zero-bias junction of FE Hf₀.₅Zr₀.₅O₂(001) (Pca2_1) with O-terminated IrO₂(100) on both sides, 8 cation planes thick, ordered alloy, rutile IrO2 strained to fit the film, abrupt single-domain model, polarization counted from cubic fluorite, with 1/2 O added for each outermost cation at its top interface, polarized toward the top interface, reached by spontaneous reversal from the opposite polarity, at the interface that the polarization points away from; r²SCAN+rVV10 (remark: not checked against measurements; the film reconstructed here); 2D density of Zr(film)···O(electrode) close contacts: 6.3 per nm²; minimum distance between Zr in the film and O in the electrode: 2.17 Å; mean separation of film Zr and electrode O atoms in contact across the interface: 2.44 Å; 2D density of Hf(film)···Ir(electrode) close contacts: 7.6 per nm²; minimum distance between Hf in the film and Ir in the electrode: 2.92 Å; mean separation of film Hf and electrode Ir atoms in contact across the interface: 3.41 Å